Simulation summary

At the r2SCAN+rVV10 level, polar orthorhombic HfO2 (space group Pca2_1) with 6.25% of the cations replaced by Al and 6.25% by Nb (Hf28Al2Nb2O64 SQS supercell, one configuration, matched to the polar phase's (001) plane at -2% biaxial strain, own lowest-energy orientation) shows a mean Bader charge of Al of 2.60 e, a mean Bader charge of Hf of 2.73 e, a mean Bader charge of Nb of 2.88 e and a mean Bader charge of O of -1.36 e.